According to r²SCAN+rVV10, S₄SbZr in C2/m has a Sb NQCC (absolute value) of 41.7 MHz and a Sb NQR frequency ν_NQR (highest line) of 12.2 MHz. At the DFT-r2SCAN level, CrP₄Si₄ in P1 (remark: metallic, and in good metals electrons carry most of the heat) shows a B/G ratio of 1.34, a longitudinal acoustic velocity of 8.02 km/s, a shear wave velocity of 4.91 km/s, a mean sound velocity v_m of 5.42 km/s, a characteristic Debye temperature Θ of 627 K and a minimum lattice thermal conductivity κ_min of 1.5 W/(m K). At the r²SCAN+U level, GdCrF6 in R-3 shows a N_v at room temperature of 2.8e+21 per cm³, a separation of the two highest valence bands in the VBM spin channel of 0.00 eV and an energy offset to the valence-band maximum of the other spin channel of 1.88 eV. At the DFT-HSE06 level, C₂CuKO₆ in R3̄ shows a calculated direct gap E_g^dir of 2.10 eV. According to r²SCAN+U+rVV10, Tl2CrI6 in Fm-3m has a formation energy per atom of -0.5 eV per atom. At the DFT-r2SCAN level, BaPtAgSn₂ intermetallic in P4/nmm shows a bulk modulus K of 73 GPa. At the r²SCAN+rVV10 level, alpha-vanadium pentoxide in Pmmn shows a bulk modulus K of 79 GPa. Measurements on it find a bulk modulus of 50 GPa. According to DFT-r2SCAN, yttrium gallium nitride (Y₄Ga₂N) in I4/mmm has an ε_2 at 3 eV excluding the intraband (Drude) term of 11 and an ε_2 at 5 eV excluding the intraband (Drude) term of 7.3. According to r²SCAN+rVV10, AuClCs₃H in P2₁/m has a calculated direct gap E_g^dir of 2.48 eV and a calculated band gap including spin-orbit coupling of 2.36 eV. At the DFT-r2SCAN level, cesium neptunium tungsten oxide (CsNpWO₆) in Imma shows an electron effective mass of 1.30 m₀. According to DFT-r2SCAN, Hf2ZrNi in P4/mmm has a L* (CIELAB colour) of 82, a CIELAB red-green coordinate a* of -3, a colour coordinate b* of 9 and a chroma (C*_ab) of 10. According to r²SCAN+rVV10, the 119Sn Mössbauer effect in rubidium tin sulfide (Rb₂SnS₃) in P1̄ has an isomer shift at Sn nuclei (CaSnO₃ or SnO₂ standard) of 1.29 mm/s, a tin quadrupole splitting Δ of 1.36 mm/s, a V_zz at the Sn nucleus of -14.5 ×10²¹ V/m² and an EFG asymmetry parameter η at the Sn site of 0.92. According to r²SCAN+rVV10 shifted to the HSE06 gap, S₃SeVY in P1̄ has a n_∞ of 2.66, an electronic contribution to the dielectric constant of 7.09, a refractive index n (λ = 589 nm) of 3.16, a double refraction at long wavelengths of 0.317, a double refraction for 589 nm light of 0.668 and a photon energy hν at the 1 per micron onset of direct absorption of 2.11 eV. At the DFT-r2SCAN level, VIr₂Pt intermetallic in Ama2 shows a real dielectric function ε_1(633 nm) of 15 and an imaginary permittivity ε″ at 633 nm of 52. According to r²SCAN+U+rVV10, potassium sodium vanadium bromide (KNa₂VBr₆) in R3 has an average atomic basin volume of potassium from Bader analysis of 21.2 Å3, an average atomic basin volume of sodium from Bader analysis of 9.7 Å3, an average atomic basin volume of vanadium from Bader analysis of 10.4 Å3 and an average atomic basin volume of bromine from Bader analysis of 40.5 Å3. At the DFT-r2SCAN level, gold tin antimonide (Au₃Sn₂Sb) in C2/c shows a width of the hyperbolic frequency range of 0.00 eV and a mean ε2 over 800–2500 nm (interband only, no Drude term) of 41.